First-principles data

PBEsol with the coupling to phonons gives KCo2P2 (space group I4/mmm) a Sommerfeld coefficient of 4.88 mJ/(mol K²).
DFT (r2SCAN) predicts that the (112̄2) face of Zr₃Nb₂Ge₃ (space group No. 193) has a specific surface energy of 2.0 J/m^2.